At the RPBE level, Al substituting for Cu at the Σ5 (210)[001] symmetric tilt grain boundary in fcc Cu (one Al atom per 0.14 nm² of boundary, pulled along its normal at 0 K with the lateral lattice held, 30-site bicrystal 3.6 Å across at its narrowest with boundaries 12 Å apart, strain counted from the clean bicrystal's length, tension positive) (remark: not fully relaxed) shows a normal stress (at 24% strain) of 10.1 GPa.